Computed values

According to r²SCAN, K$_{2}$Sn$_{2}$Ge$_{2}$O$_{7}$ (P$\bar{3}$m1) has a number of 3p electrons per potassium atom in filled states of 6.0, a DOS-weighted average of E − E$_{VBM}$ over occupied K 3p states of -12.48 eV, a number of 5s electrons per tin atom in filled states of 1.5, a DOS-weighted average of E − E$_{VBM}$ over occupied Sn 5s states of -4.06 eV, a number of 5p electrons per tin atom in filled states of 1.3 and a DOS-weighted average of E − E$_{VBM}$ over occupied Sn 5p states of -2.77 eV.
At the r²SCAN level, GdRhZn (Pnma) shows a number of 5d electrons per gadolinium atom in filled states of 2.3, an occupied Gd 5d band center relative to the Fermi level of -2.48 eV, a number of 4f electrons per gadolinium atom in filled states of 7.1, an occupied Gd 4f band center relative to the Fermi level of -5.07 eV, a number of 4d electrons per rhodium atom in filled states of 8.6 and an occupied Rh 4d band center relative to the Fermi level of -2.34 eV.
At the r2SCAN+rVV10 level, Ag(C$_{6}$H$_{4}$N$_{2}$)$_{2}$(NO$_{3}$) (C2) shows a number of 4d electrons per silver atom in filled states of 9.8, a DOS-weighted average of E − E$_{VBM}$ over occupied Ag 4d states of -1.85 eV, a number of 2p electrons per carbon atom in filled states of 2.4, a DOS-weighted average of E − E$_{VBM}$ over occupied C 2p states of -5.67 eV, a number of 2p electrons per oxygen atom in filled states of 4.5 and a DOS-weighted average of E − E$_{VBM}$ over occupied O 2p states of -3.74 eV.
According to r²SCAN, TaNb4Cu4Si4 (I4/m) has a number of 3p electrons per silicon atom in filled states of 3.1 and an occupied Si 3p band center relative to the Fermi level of -3.90 eV.
According to r2SCAN+rVV10, Cs$_{3}$Ac$_{2}$NpTe$_{6}$ (C2/m) has a number of 5f electrons per neptunium atom in filled states of 4.2, a DOS-weighted average of E − E$_{VBM}$ over occupied Np 5f states of -0.44 eV, a number of 5s electrons per tellurium atom in filled states of 1.7, a DOS-weighted average of E − E$_{VBM}$ over occupied Te 5s states of -10.26 eV, a number of 5p electrons per tellurium atom in filled states of 4.7 and a DOS-weighted average of E − E$_{VBM}$ over occupied Te 5p states of -1.75 eV.
According to r²SCAN, ScTiAl (P6$_{3}$/mmc) has a number of 3d electrons per scandium atom in filled states of 1.9, an occupied Sc 3d band center relative to the Fermi level of -1.39 eV, a number of 3d electrons per titanium atom in filled states of 2.9, an occupied Ti 3d band center relative to the Fermi level of -1.16 eV, a number of 3p electrons per aluminum atom in filled states of 2.7 and an occupied Al 3p band center relative to the Fermi level of -1.99 eV.
According to r²SCAN, orthorhombic-I HfO$_{2}$ has a number of 5d electrons per hafnium atom in filled states of 1.6, a DOS-weighted average of E − E$_{VBM}$ over occupied Hf 5d states of -3.33 eV, a number of 2p electrons per oxygen atom in filled states of 4.9 and a DOS-weighted average of E − E$_{VBM}$ over occupied O 2p states of -2.29 eV.
At the r²SCAN level, La3InGa3 (C2/m) shows a number of 5p electrons per indium atom in filled states of 1.9, an occupied In 5p band center relative to the Fermi level of -2.73 eV, a number of 4s electrons per gallium atom in filled states of 1.1, an occupied Ga 4s band center relative to the Fermi level of -5.99 eV, a number of 4p electrons per gallium atom in filled states of 2.2 and an occupied Ga 4p band center relative to the Fermi level of -1.81 eV.
At the r²SCAN level, ScNi$_{3}$Si$_{2}$ (P6/mmm) shows a number of 3d electrons per scandium atom in filled states of 1.9, an occupied Sc 3d band center relative to the Fermi level of -2.45 eV, a number of 3d electrons per nickel atom in filled states of 8.9, an occupied Ni 3d band center relative to the Fermi level of -2.63 eV, a number of 3p electrons per silicon atom in filled states of 3.1 and an occupied Si 3p band center relative to the Fermi level of -4.55 eV.
According to r2SCAN+U+rVV10, Cs$_{2}$AgCrBr$_{6}$ (Fm$\bar{3}$m) has a number of 4p electrons per bromine atom in filled states of 5.6 and a DOS-weighted average of E − E$_{VBM}$ over occupied Br 4p states of -1.64 eV.
At the r²SCAN level, Ba$_{8}$Sn$_{2}$Ge (C2/m) shows a number of 5p electrons per barium atom in filled states of 6.0, an occupied Ba 5p band center relative to the Fermi level of -14.58 eV, a number of 5s electrons per tin atom in filled states of 1.7, an occupied Sn 5s band center relative to the Fermi level of -6.69 eV, a number of 5p electrons per tin atom in filled states of 4.3 and an occupied Sn 5p band center relative to the Fermi level of -1.34 eV.
At the r2SCAN+rVV10 level, C6H12BNO6 (C2221) shows a number of 2p electrons per carbon atom in filled states of 2.6, a DOS-weighted average of E − E$_{VBM}$ over occupied C 2p states of -4.74 eV, a number of 1s electrons per hydrogen atom in filled states of 0.6, a DOS-weighted average of E − E$_{VBM}$ over occupied H 1s states of -5.21 eV, a number of 2p electrons per boron atom in filled states of 1.1 and a DOS-weighted average of E − E$_{VBM}$ over occupied B 2p states of -6.25 eV.
At the r²SCAN level, Nb3Pd (Cmmm) shows a number of 4d electrons per niobium atom in filled states of 4.2, an occupied Nb 4d band center relative to the Fermi level of -1.81 eV, a number of 4d electrons per palladium atom in filled states of 9.2 and an occupied Pd 4d band center relative to the Fermi level of -3.44 eV.
According to r2SCAN+rVV10, TlAuSnS3 (P21/m) has a number of 6s electrons per thallium atom in filled states of 1.9, a DOS-weighted average of E − E$_{VBM}$ over occupied Tl 6s states of -4.32 eV, a number of 6p electrons per thallium atom in filled states of 1.0, a number of 5d electrons per gold atom in filled states of 9.5, a DOS-weighted average of E − E$_{VBM}$ over occupied Au 5d states of -3.49 eV and a number of 5s electrons per tin atom in filled states of 1.2.
At the r²SCAN level, Pd$_{6}$Au$_{2}$Ga (P4$_{2}$/mnm) shows a number of 4p electrons per gallium atom in filled states of 2.0 and an occupied Ga 4p band center relative to the Fermi level of -4.04 eV.
According to r²SCAN, Ba$_{4}$Sb$_{2}$O$_{9}$ (P6$_{3}$/mmc) has a number of 5p electrons per barium atom in filled states of 5.9, a DOS-weighted average of E − E$_{VBM}$ over occupied Ba 5p states of -10.77 eV, a number of 5s electrons per antimony atom in filled states of 0.7, a DOS-weighted average of E − E$_{VBM}$ over occupied Sb 5s states of -6.93 eV, a number of 5p electrons per antimony atom in filled states of 1.1 and a DOS-weighted average of E − E$_{VBM}$ over occupied Sb 5p states of -3.69 eV.
According to r²SCAN, Sc$_{4}$GeTe$_{3}$ (I4/mmm) has a number of 3d electrons per scandium atom in filled states of 1.9, an occupied Sc 3d band center relative to the Fermi level of -2.74 eV, a number of 4s electrons per germanium atom in filled states of 1.5, an occupied Ge 4s band center relative to the Fermi level of -8.68 eV, a number of 4p electrons per germanium atom in filled states of 3.5 and an occupied Ge 4p band center relative to the Fermi level of -2.16 eV.
At the r²SCAN level, LaZn3N3 (P63/mmc) shows a number of 5d electrons per lanthanum atom in filled states of 1.5, a DOS-weighted average of E − E$_{VBM}$ over occupied La 5d states of -3.08 eV, a number of 4f electrons per lanthanum atom in filled states of 0.3, a DOS-weighted average of E − E$_{VBM}$ over occupied La 4f states of -1.97 eV, a number of 3d electrons per zinc atom in filled states of 10 and a DOS-weighted average of E − E$_{VBM}$ over occupied Zn 3d states of -6.35 eV.
At the r²SCAN level, Y$_{6}$C$_{2}$OS$_{3}$ (C2/m) shows a number of 3p electrons per sulfur atom in filled states of 4.7 and an occupied S 3p band center relative to the Fermi level of -4.98 eV.
According to r²SCAN, SrRhPtSi$_{2}$ (I$\bar{4}$m2) has a number of 4d electrons per rhodium atom in filled states of 8.5, an occupied Rh 4d band center relative to the Fermi level of -3.32 eV, a number of 5d electrons per platinum atom in filled states of 9.0, an occupied Pt 5d band center relative to the Fermi level of -4.65 eV, a number of 3p electrons per silicon atom in filled states of 3.0 and an occupied Si 3p band center relative to the Fermi level of -3.91 eV.
At the r²SCAN level, SrRh6SbAs3 (P-6m2) shows a number of 4s electrons per arsenic atom in filled states of 1.6, an occupied As 4s band center relative to the Fermi level of -12.09 eV, a number of 4p electrons per arsenic atom in filled states of 3.5 and an occupied As 4p band center relative to the Fermi level of -4.55 eV.
At the r²SCAN level, YPd$_{12}$Sn$_{3}$ (P4/mmm) shows a number of 4d electrons per yttrium atom in filled states of 2.0, an occupied Y 4d band center relative to the Fermi level of -2.78 eV, a number of 4d electrons per palladium atom in filled states of 9.4, an occupied Pd 4d band center relative to the Fermi level of -2.76 eV, a number of 5s electrons per tin atom in filled states of 1.4 and an occupied Sn 5s band center relative to the Fermi level of -7.59 eV.
At the r²SCAN level, TiNbNi$_{14}$ (P4/mmm) shows a number of 3d electrons per titanium atom in filled states of 2.9, an occupied Ti 3d band center relative to the Fermi level of -2.82 eV, a number of 4d electrons per niobium atom in filled states of 4.4, an occupied Nb 4d band center relative to the Fermi level of -3.56 eV, a number of 3d electrons per nickel atom in filled states of 8.8 and an occupied Ni 3d band center relative to the Fermi level of -2.22 eV.
According to r²SCAN, LaZnAl$_{3}$ (I4mm) has a number of 5d electrons per lanthanum atom in filled states of 2.4, an occupied La 5d band center relative to the Fermi level of -2.47 eV, a number of 4f electrons per lanthanum atom in filled states of 0.2, an occupied La 4f band center relative to the Fermi level of -1.62 eV, a number of 3d electrons per zinc atom in filled states of 9.9 and an occupied Zn 3d band center relative to the Fermi level of -8.00 eV.
At the r²SCAN level, Ti4AlPN2 (P-6m2) shows a number of 2p electrons per nitrogen atom in filled states of 4.1 and an occupied N 2p band center relative to the Fermi level of -5.51 eV.
According to r2SCAN+rVV10, InSbTe2 (R3m) has a number of 5s electrons per tellurium atom in filled states of 1.8, an occupied Te 5s band center relative to the Fermi level of -11.59 eV, a number of 5p electrons per tellurium atom in filled states of 4.3 and an occupied Te 5p band center relative to the Fermi level of -3.17 eV.
According to r²SCAN, CsCl-type GdCd (Pm-3m) has a number of 5d electrons per gadolinium atom in filled states of 2.6, an occupied Gd 5d band center relative to the Fermi level of -1.44 eV, a number of 4f electrons per gadolinium atom in filled states of 7.0, an occupied Gd 4f band center relative to the Fermi level of -5.64 eV, a number of 4d electrons per cadmium atom in filled states of 9.9 and an occupied Cd 4d band center relative to the Fermi level of -8.90 eV.
According to r²SCAN, Y$_{3}$CrPd$_{12}$ (P4/mmm) has a number of 4d electrons per yttrium atom in filled states of 2.0, an occupied Y 4d band center relative to the Fermi level of -2.85 eV, a number of 3d electrons per chromium atom in filled states of 4.8, an occupied Cr 3d band center relative to the Fermi level of -1.73 eV, a number of 4d electrons per palladium atom in filled states of 9.4 and an occupied Pd 4d band center relative to the Fermi level of -2.61 eV.
At the r²SCAN level, La$_{3}$Mg$_{4}$In$_{4}$ (Immm) shows a number of 5d electrons per lanthanum atom in filled states of 2.2, an occupied La 5d band center relative to the Fermi level of -1.47 eV, a number of 4f electrons per lanthanum atom in filled states of 0.1, an occupied La 4f band center relative to the Fermi level of -0.95 eV, a number of 5s electrons per indium atom in filled states of 1.3 and an occupied In 5s band center relative to the Fermi level of -5.49 eV.
At the r2SCAN+rVV10 level, CaCdCl4 (P2/m) shows a number of 4d electrons per cadmium atom in filled states of 10, a DOS-weighted average of E − E$_{VBM}$ over occupied Cd 4d states of -6.30 eV, a number of 3p electrons per chlorine atom in filled states of 5.7 and a DOS-weighted average of E − E$_{VBM}$ over occupied Cl 3p states of -1.20 eV.
According to r²SCAN, Y$_{2}$PtN$_{2}$ (I4/mmm) has a number of 4d electrons per yttrium atom in filled states of 1.6, an occupied Y 4d band center relative to the Fermi level of -3.16 eV, a number of 5d electrons per platinum atom in filled states of 8.8, an occupied Pt 5d band center relative to the Fermi level of -3.14 eV, a number of 2p electrons per nitrogen atom in filled states of 4.2 and an occupied N 2p band center relative to the Fermi level of -3.19 eV.
At the r²SCAN level, tetragonal NdNi2Bi2 (No. 129) shows a number of 5d electrons per neodymium atom in filled states of 2.3, an occupied Nd 5d band center relative to the Fermi level of -2.38 eV, a number of 3d electrons per nickel atom in filled states of 9.0, an occupied Ni 3d band center relative to the Fermi level of -1.72 eV, a number of 6s electrons per bismuth atom in filled states of 1.7 and an occupied Bi 6s band center relative to the Fermi level of -11.66 eV.